Computed values

r²SCAN+rVV10 predicts that Fe5S12 (space group P-1) (no spin) has a density ρ of 4.57 g/cm³, a cohesive energy per atom of 4.06 eV atom⁻¹ and a DOS(E$_F$) of 0.19 per eV per atom.
Our DFT code (LDA) gives H in W with 20 ppm of Hf impurities at 270 °C a binding energy of the trap of 0.199 eV, a log₁₀[D$_{app}$/(m² s⁻¹)] of -8.471, a log10(K$_S$,app [mol/(m³ Pa^½)]) of -6.68 and a log₁₀ of the permeability Φ in mol/(m·s·Pa^0.5) of -15.15.
r²SCAN+rVV10 gives the (01$\bar{1}$2) surface of AlLaN$_2$ (space group P3$_1$21) a surface energy σ of 1.90 J/m².
vdW-DF3-opt2 predicts that ordered Sn$_{0.5}$Ge$_{0.5}$O (space group C2) has a net magnetic moment μ of 0.00 μ_B/atom.
r2SCAN gives He$_\text{i}$ in C$_2$GaTi$_3$ MAX phase a binding energy E$_b$ of one inserted He atom of -1.89 eV, an excess volume of the cell with one added He atom over the pristine cell of 4.9 Å³ and a ΔM$_{tot}$ of the cell on adding one He atom of 0.00 μ_B.
r2SCAN predicts that NdRh2Si2 (space group I4/mmm, No. 139) has a density ρ of 7.97 g/cm³, an energy relative to competing phases of -88 meV per atom and a DOS(E$_F$) of 0.50 per eV per atom.
r2SCAN gives Al$_8$Cu$_4$Y (space group I4/mmm) a net magnetic moment μ of 0.00 μ_B/atom.
VASP (HSE06 on PBE+U geometries) predicts that Hg-doped GaN has a transition level referenced to the VBM of 0.9931 eV, a log10 of the capture coefficient for holes of -11.1 cm³/s, a temperature of the DLTS peak maximum of 569 K and a radiative capture coefficient C$_n$ of 0.360 10⁻¹³ cm³/s.
PBE gives the (001) surface of N$_6$Sr$_2$Ta$_3$ (space group C2/m) a vacuum work function of 2.70 eV.
r2SCAN gives EuLi$_2$S$_2$ (space group P$\bar{3}$m1) a heat of formation of -1.86 eV atom⁻¹.
Our DFT code (LDA) gives calcium on a film of 3 CdS atomic layers on (110)-oriented InP a Φ$_{Bn}$ of 0.252 eV and an ideal work of adhesion of 1.07 J/m².
Our DFT code (PBE) predicts that the type-B CoSi$_2$/Si interface with 1/3 ML Bi in plane 2 and a doping concentration of 3 × 10²⁰ cm⁻³ has a Φ$_{Bn}$ of 0.0669 eV, an ideal work of adhesion of 2.44 J/m², a penetration of E$_F$ into the bands of the slab of 0.00 eV and a log₁₀ ρ$_c$ (p-type) of -8.51 Ω cm².
PBEsol, at the ground state's structure predicts that lithium calcium silicate (space group I$\bar{4}$2m) has an estimated E$_C$ − E_5d(Ce³⁺) of 1.45 eV.
HSE (33% exchange) with PBEsol spin-orbit shift predicts that a solid solution of 8 mol% MgTe in CdTe, Li-doped at a level of 10^17 cm⁻³, after growth at 1000 °C with anion share 0.65 has an E$_A$ − E$_V$ of 0.0624 eV.
r2SCAN gives WC-type zirconium monosulfide a computed electronic band gap of 0.00 eV. Experiment gives ZrS (NaCl type, Fm-3m) a band gap of 0 eV (a metal, no gap).
r²SCAN+rVV10 predicts that K3AsSe3 (space group P213) has an atomic volume of 32.0 Å3/atom.